First-principles data

tetragonal zirconia-type ZrO2(101) with an Au(111) overlayer was studied in r2SCAN+rVV10, where its separation between the metal and substrate slabs equals 2.51 Å.
Ir(111) on LiTaO3(11−20) (lithium niobate structure) was studied in r2SCAN+rVV10, where its separation between the metal and substrate slabs equals 1.64 Å.
Within r2SCAN+rVV10, Al(111) on AlN(11−20) (wurtzite structure) is found to have a separation between the metal and substrate slabs of 2.10 Å.
LaOCl(001) with a Ni(111) overlayer was studied in r2SCAN+rVV10, where its separation between the metal and substrate slabs equals 2.18 Å.
CdF2(111) with a Co(0001) overlayer was studied in r2SCAN+rVV10, where its separation between the metal and substrate slabs equals 2.13 Å.
Within r2SCAN+rVV10, Li(110) on CaF2(111) (fluorite structure) is found to have a separation between the metal and substrate slabs of 2.19 Å.
Within r2SCAN+rVV10, SrMoO4(001) with a Pt(111) overlayer is found to have a separation between the metal and substrate slabs of 2.17 Å.
Within r2SCAN+rVV10, RuAl(110) on SiC(10−10) (4H structure) is found to have a separation between the metal and substrate slabs of 1.66 Å.
Re(0001) on MgAl2O4(001) (spinel structure) was studied in r2SCAN+rVV10, where its separation between the metal and substrate slabs equals 2.55 Å.
Within r2SCAN+rVV10, SrF2(110) with a Cr(110) overlayer is found to have a separation between the metal and substrate slabs of 2.35 Å.
Within r2SCAN+rVV10, Fe(110) on ZrO2(110) (polar orthorhombic hafnia structure) is found to have a separation between the metal and substrate slabs of 1.78 Å.
Sr-terminated SrHfO3(010) with a Pd(001) overlayer was studied in r2SCAN+rVV10, where its separation between the metal and substrate slabs equals 2.31 Å.
WO3(001) with an Ag(111) overlayer was studied in r2SCAN+rVV10, where its separation between the metal and substrate slabs equals 1.90 Å.
N-terminated Ta2N(−12−11) with a CuPd(110) overlayer was studied in r2SCAN+rVV10, where its separation between the metal and substrate slabs equals 1.43 Å.
Within r2SCAN+rVV10, MgTiO3(10−14) with an Al(001) overlayer is found to have a separation between the metal and substrate slabs of 1.11 Å.
Within r2SCAN+rVV10, LaOBr(001) with a Na(110) overlayer is found to have a separation between the metal and substrate slabs of 2.87 Å.
Within r2SCAN+rVV10, brookite-type TiO2(001) with a Bi(0001) overlayer is found to have a separation between the metal and substrate slabs of 2.53 Å.
Within r2SCAN+rVV10, Al-terminated Ti2AlC(0001) with a Cr(110) overlayer is found to have a separation between the metal and substrate slabs of 2.15 Å.
CaTiO3(001) with a Ru(0001) overlayer was studied in r2SCAN+rVV10, where its separation between the metal and substrate slabs equals 1.62 Å.
Nb2C(01−11) with an In(101) overlayer was studied in r2SCAN+rVV10, where its separation between the metal and substrate slabs equals 2.23 Å.
Pt(111) on Sn-ended Ti2SnC(0001) (211 MAX structure) was studied in r2SCAN+rVV10, where its separation between the metal and substrate slabs equals 2.28 Å.
Within r2SCAN+rVV10, TaC(001) with a Pd(001) overlayer is found to have a separation between the metal and substrate slabs of 2.18 Å.
CaMoO4(112) with a CuPd(110) overlayer was studied in r2SCAN+rVV10, where its separation between the metal and substrate slabs equals 1.59 Å.
Y(0001) on LaAlO3(10−10) (rhombohedral perovskite structure) was studied in r2SCAN+rVV10, where its separation between the metal and substrate slabs equals 1.17 Å.
Within r2SCAN+rVV10, BaO(001) with a Sc(0001) overlayer is found to have a separation between the metal and substrate slabs of 2.34 Å.
Within r2SCAN+rVV10, layered boron nitride-type BN(0001) with an Au(001) overlayer is found to have a separation between the metal and substrate slabs of 3.19 Å.
4H-type SiC(11−20) with a Pd(001) overlayer was studied in r2SCAN+rVV10, where its separation between the metal and substrate slabs equals 1.93 Å.
PtCoO2(01−12) with a Cu(001) overlayer was studied in r2SCAN+rVV10, where its separation between the metal and substrate slabs equals 1.69 Å.
Within r2SCAN+rVV10, rutile-type TiO2(110) with a Na(110) overlayer is found to have a separation between the metal and substrate slabs of 1.26 Å.
Within r2SCAN+rVV10, ZnTiO3(10−14) with a Ti(0001) overlayer is found to have a separation between the metal and substrate slabs of 1.04 Å.
LaGaO3(010) with a Sn(100) overlayer was studied in r2SCAN+rVV10, where its separation between the metal and substrate slabs equals 1.95 Å.
SrO(110) with a Pd(111) overlayer was studied in r2SCAN+rVV10, where its separation between the metal and substrate slabs equals 2.37 Å.